Y5Ag2Bi [I4/mcm] by r2SCAN meta-GGA -> interband ε2 (3 eV) 8.5, interband ε2 (5 eV) 7.0
La2Zn4Ga3Si [P-4m2] by r2SCAN meta-GGA -> interband ε2 (3 eV) 18, interband ε2 (5 eV) 7.7
SrAg2P2 [I4/mmm] by r2SCAN meta-GGA -> interband ε2 (0.5 eV) 11, interband ε2 (0.75 eV) 10, interband ε2 (1 eV) 10, interband ε2 (1.25 eV) 9.5, interband ε2 (1.5 eV) 9.2, interband ε2 (2 eV) 11
ordered LaMg0.5Zn1.5Au2 [P-4m2] by r2SCAN meta-GGA -> interband ε2 (0.5 eV) 113, interband ε2 (0.75 eV) 53, interband ε2 (1 eV) 28, interband ε2 (1.25 eV) 21, interband ε2 (1.5 eV) 16, interband ε2 (2 eV) 12
La3Ni4In7 [C2/m] by r2SCAN meta-GGA -> interband ε2 (3 eV) 12, interband ε2 (5 eV) 6.9
Mg4PdGa [I422] by r2SCAN meta-GGA -> interband ε2 (3 eV) 7.4, interband ε2 (5 eV) 2.8
Mg2Au4Ga [C2/m] by r2SCAN meta-GGA -> interband ε2 (0.5 eV) 69, interband ε2 (0.75 eV) 53, interband ε2 (1 eV) 36, interband ε2 (1.25 eV) 29, interband ε2 (1.5 eV) 29, interband ε2 (2 eV) 21
Mg2PtBi [P4/mmm] by r2SCAN meta-GGA -> interband ε2 (3 eV) 6.0, interband ε2 (5 eV) 6.1
Zr3Rh2Ga4 [P-6] by r2SCAN meta-GGA -> interband ε2 (3 eV) 16, interband ε2 (5 eV) 10
Ca2Pt4AuGe3 [P-4m2] by r2SCAN meta-GGA -> interband ε2 (0.5 eV) 74, interband ε2 (0.75 eV) 44, interband ε2 (1 eV) 23, interband ε2 (1.25 eV) 22, interband ε2 (1.5 eV) 21, interband ε2 (2 eV) 14
Ca2Pt3Al4Si [P-4m2] by r2SCAN meta-GGA -> interband ε2 (0.5 eV) 86, interband ε2 (0.75 eV) 43, interband ε2 (1 eV) 35, interband ε2 (1.25 eV) 26, interband ε2 (1.5 eV) 17, interband ε2 (2 eV) 21
Co3Ni4 [I4/mmm] by r2SCAN meta-GGA -> interband ε2 (0.5 eV) 66, interband ε2 (0.75 eV) 56, interband ε2 (1 eV) 36, interband ε2 (1.25 eV) 28, interband ε2 (1.5 eV) 24, interband ε2 (2 eV) 21
Ra3In2Bi4 [C2/m] by r2SCAN+rVV10 -> interband ε2 (3 eV) 15, interband ε2 (5 eV) 6.3
La2Pt3P [Fmmm] by r2SCAN meta-GGA -> interband ε2 (0.5 eV) 38, interband ε2 (0.75 eV) 49, interband ε2 (1 eV) 38, interband ε2 (1.25 eV) 34, interband ε2 (1.5 eV) 24, interband ε2 (2 eV) 18
Ba3In4Bi4 [Immm] by r2SCAN+rVV10 -> interband ε2 (3 eV) 13, interband ε2 (5 eV) 5.3
ZrPd14In [P4/mmm] by r2SCAN meta-GGA -> interband ε2 (3 eV) 13, interband ε2 (5 eV) 5.9
dhcp Al [P63/mmc] by r2SCAN meta-GGA -> interband ε2 (0.5 eV) 99, interband ε2 (0.75 eV) 175, interband ε2 (1 eV) 90, interband ε2 (1.25 eV) 69, interband ε2 (1.5 eV) 50, interband ε2 (2 eV) 19
Ag2HgSnTe2S2 [Fmm2] by r2SCAN+rVV10 -> interband ε2 (0.5 eV) 2.1, interband ε2 (0.75 eV) 3.1, interband ε2 (1 eV) 4.1, interband ε2 (1.25 eV) 3.6, interband ε2 (1.5 eV) 3.9, interband ε2 (2 eV) 6.2
ordered MoAs1.5P0.5 [Cm] by r2SCAN meta-GGA -> interband ε2 (3 eV) 20, interband ε2 (5 eV) 20
V2CuAu [P4mm] by r2SCAN meta-GGA -> interband ε2 (0.5 eV) 40, interband ε2 (0.75 eV) 39, interband ε2 (1 eV) 31, interband ε2 (1.25 eV) 24, interband ε2 (1.5 eV) 30, interband ε2 (2 eV) 33
Ca2Pt4AlSn3 [P-4m2] by r2SCAN meta-GGA -> interband ε2 (3 eV) 6.6, interband ε2 (5 eV) 6.6
Pt3Bi2Sb [Cmcm] by r2SCAN meta-GGA -> interband ε2 (0.5 eV) 105, interband ε2 (0.75 eV) 61, interband ε2 (1 eV) 43, interband ε2 (1.25 eV) 38, interband ε2 (1.5 eV) 36, interband ε2 (2 eV) 17
Sr3Rh2Zn4 [C2/m] by r2SCAN meta-GGA -> interband ε2 (3 eV) 8.0, interband ε2 (5 eV) 2.4
Ni2RhTe4 [Imma] by r2SCAN meta-GGA -> interband ε2 (3 eV) 11, interband ε2 (5 eV) 7.1